Simulation summary

With DFT (LDA), we obtain for CuCdOS in P4/nmm (-1.5% (100) biaxial strain) a density of states N(E) averaged over approximately EF ± 0.2 eV of 0.312 states/eV per atom.

With DFT-PBEsol, we obtain for HfScSi in Ima2 a density of states N(E) averaged over approximately EF ± 0.2 eV of 1.129 states/eV per atom, a Voigt–Reuss–Hill shear modulus of 67.68 GPa, a Hill-averaged Young's modulus of 169.6 GPa, a Poisson's ratio (Voigt–Reuss–Hill average) of 0.253, a longitudinal wave velocity of the polycrystalline aggregate of 5.245 km s⁻¹ and a transverse elastic wave velocity in the polycrystal of 3.015 km s⁻¹.

Calculations on AuMo in Pmmn with DFT-PBEsol yield a density of states N(E) averaged over approximately EF ± 0.2 eV of 0.649 states/eV per atom, a mean carrier speed at the Fermi energy of 4.280 10⁵ m/s, a Drude plasma energy ħω_p averaged over directions of 5.136 eV, a free-carrier plasma energy in the ab plane of 5.486 eV, a Drude plasma energy ħω_p along the c axis of 4.353 eV and a direction-averaged resistivity scaling figure of merit (ρ0λ) of 10.02 10⁻¹⁶ Ω m².

With WC, we obtain for Ni3Nb in P6_3/mmc a density of states N(E) averaged over approximately EF ± 0.2 eV of 0.566 states/eV per atom.